Calculated properties

DFT (r2SCAN) predicts that tetragonal Al2AsP (#122) has a modulus of rigidity (G) of 48.2 GPa, a modulus of elasticity of 121 GPa, a negative ratio of transverse to axial strain of 0.26, a D_calc of 3.06 g/cm^3, a bulk modulus (K) of 83.0 GPa and a universal anisotropy index A^U of 0.51. DFT (r2SCAN) predicts that hexagonal AsCoMn (#189) has a modulus of rigidity (G) of 62.5 GPa, a modulus of elasticity of 162 GPa, a negative ratio of transverse to axial strain of 0.30, a D_calc of 7.95 g/cm^3, a bulk modulus (K) of 133 GPa and a universal anisotropy index A^U of 0.09. DFT (r2SCAN) gives tetragonal Fe2GaPt9 (#123) a modulus of rigidity (G) of 87.2 GPa, a modulus of elasticity of 234 GPa, a negative ratio of transverse to axial strain of 0.34, a D_calc of 18.2 g/cm^3, a bulk modulus (K) of 246 GPa and a universal anisotropy index A^U of 0.30. r²SCAN+U predicts that monoclinic F4LiMn (#14) has a modulus of rigidity (G) of 33.1 GPa, a modulus of elasticity of 84.5 GPa, a negative ratio of transverse to axial strain of 0.28, a D_calc of 3.50 g/cm^3, a bulk modulus (K) of 63.1 GPa and a universal anisotropy index A^U of 1.0. r²SCAN+rVV10 predicts that orthorhombic Bi2Ca2Mg (#36) has a modulus of rigidity (G) of 21.2 GPa, a modulus of elasticity of 52.2 GPa, a negative ratio of transverse to axial strain of 0.23, a D_calc of 5.60 g/cm^3, a bulk modulus (K) of 28.4 GPa and a universal anisotropy index A^U of 1.5. r²SCAN+rVV10 gives monoclinic AuP2Sn4 (#12) a modulus of rigidity (G) of 23.3 GPa, a modulus of elasticity of 62.0 GPa, a negative ratio of transverse to axial strain of 0.33, a D_calc of 7.12 g/cm^3, a bulk modulus (K) of 57.5 GPa and a universal anisotropy index A^U of 1.2. DFT (r2SCAN) predicts that tetragonal GeIn4S3 (#139) has a modulus of rigidity (G) of 34.1 GPa, a modulus of elasticity of 87.6 GPa, a negative ratio of transverse to axial strain of 0.28, a D_calc of 5.89 g/cm^3, a bulk modulus (K) of 67.3 GPa and a universal anisotropy index A^U of 0.04. DFT (r2SCAN) predicts that tetragonal AlAu2Mg (#123) has a modulus of rigidity (G) of 32.6 GPa, a modulus of elasticity of 89.6 GPa, a negative ratio of transverse to axial strain of 0.37, a D_calc of 11.1 g/cm^3, a bulk modulus (K) of 116 GPa and a universal anisotropy index A^U of 2.6. DFT (r2SCAN) predicts that monoclinic AgAl3Ga4 (#12) has a modulus of rigidity (G) of 15.3 GPa, a modulus of elasticity of 42.0 GPa, a negative ratio of transverse to axial strain of 0.38, a D_calc of 5.65 g/cm^3, a bulk modulus (K) of 42.7 GPa and a universal anisotropy index A^U of 7.6. DFT (r2SCAN) predicts that Cr2Rh3 (I4/mmm) has a modulus of rigidity (G) of 118 GPa, a modulus of elasticity of 296 GPa, a negative ratio of transverse to axial strain of 0.25, a D_calc of 10.1 g/cm^3, a bulk modulus (K) of 201 GPa and a universal anisotropy index A^U of 0.70. DFT (r2SCAN) predicts that hexagonal B2Ir3Th (#191) has a modulus of rigidity (G) of 137 GPa, a modulus of elasticity of 350 GPa, a negative ratio of transverse to axial strain of 0.28, a D_calc of 16.5 g/cm^3, a bulk modulus (K) of 268 GPa and a universal anisotropy index A^U of 0.33. DFT (r2SCAN) predicts that orthorhombic CuPt3Y4 (#25) has a modulus of rigidity (G) of 31.3 GPa, a modulus of elasticity of 85.0 GPa, a negative ratio of transverse to axial strain of 0.36, a D_calc of 9.45 g/cm^3, a bulk modulus (K) of 98.0 GPa and a universal anisotropy index A^U of 0.40. DFT (r2SCAN) gives trigonal CdCs3F9Hg2 (#164) a modulus of rigidity (G) of 21.2 GPa, a modulus of elasticity of 57.2 GPa, a negative ratio of transverse to axial strain of 0.35, a D_calc of 6.37 g/cm^3, a bulk modulus (K) of 61.9 GPa and a universal anisotropy index A^U of 0.38. DFT (r2SCAN) predicts that cubic Cr2MnV (#216) has a modulus of rigidity (G) of 105 GPa, a modulus of elasticity of 235 GPa, a negative ratio of transverse to axial strain of 0.11, a D_calc of 6.64 g/cm^3, a bulk modulus (K) of 101 GPa and a universal anisotropy index A^U of 0.12. DFT (r2SCAN) predicts that hexagonal In2LaPd4Y (#187) has a modulus of rigidity (G) of 33.0 GPa, a modulus of elasticity of 89.0 GPa, a negative ratio of transverse to axial strain of 0.35, a D_calc of 8.68 g/cm^3, a bulk modulus (K) of 97.4 GPa and a universal anisotropy index A^U of 0.08. DFT (r2SCAN) predicts that orthorhombic AuIn4PtSr2 (#38) has a modulus of rigidity (G) of 27.6 GPa, a modulus of elasticity of 70.7 GPa, a negative ratio of transverse to axial strain of 0.28, a D_calc of 8.47 g/cm^3, a bulk modulus (K) of 50.9 GPa and a universal anisotropy index A^U of 0.88. DFT (r2SCAN) predicts that trigonal NScZr (#156) has a modulus of rigidity (G) of 46.9 GPa, a modulus of elasticity of 125 GPa, a negative ratio of transverse to axial strain of 0.33, a D_calc of 5.12 g/cm^3, a bulk modulus (K) of 122 GPa and a universal anisotropy index A^U of 8.9. DFT (r2SCAN) gives hexagonal Cu2MgZr (#194) a modulus of rigidity (G) of 55.4 GPa, a modulus of elasticity of 142 GPa, a negative ratio of transverse to axial strain of 0.28, a D_calc of 6.15 g/cm^3, a bulk modulus (K) of 107 GPa and a universal anisotropy index A^U of 0.12. DFT (r2SCAN) predicts that tetragonal Al5CoZr (#123) has a modulus of rigidity (G) of 87.6 GPa, a modulus of elasticity of 212 GPa, a negative ratio of transverse to axial strain of 0.21, a D_calc of 4.24 g/cm^3, a bulk modulus (K) of 121 GPa and a universal anisotropy index A^U of 0.09. DFT (r2SCAN) gives hexagonal Al5Rh2 (#194) a modulus of rigidity (G) of 85.2 GPa, a modulus of elasticity of 213 GPa, a negative ratio of transverse to axial strain of 0.25, a D_calc of 5.35 g/cm^3, a bulk modulus (K) of 142 GPa and a universal anisotropy index A^U of 0.05. DFT (r2SCAN) gives orthorhombic C4Nb3Ti (#65) a modulus of rigidity (G) of 212 GPa, a modulus of elasticity of 515 GPa, a negative ratio of transverse to axial strain of 0.21, a D_calc of 7.08 g/cm^3, a bulk modulus (K) of 301 GPa and a universal anisotropy index A^U of 0.12. DFT (r2SCAN) gives tetragonal AlSc6Sn (#123) a modulus of rigidity (G) of 40.8 GPa, a modulus of elasticity of 102 GPa, a negative ratio of transverse to axial strain of 0.25, a D_calc of 3.83 g/cm^3, a bulk modulus (K) of 67.8 GPa and a universal anisotropy index A^U of 0.66. DFT (r2SCAN) predicts that ThIrGa (P-62m) has a modulus of rigidity (G) of 48.6 GPa, a modulus of elasticity of 131 GPa, a negative ratio of transverse to axial strain of 0.35, a D_calc of 13.3 g/cm^3, a bulk modulus (K) of 138 GPa and a universal anisotropy index A^U of 0.11. r²SCAN+rVV10 predicts that orthorhombic Ag2PRb4Sb (#38) has a modulus of rigidity (G) of 8.5 GPa, a modulus of elasticity of 22.3 GPa, a negative ratio of transverse to axial strain of 0.32, a D_calc of 4.37 g/cm^3, a bulk modulus (K) of 20.3 GPa and a universal anisotropy index A^U of 2.8.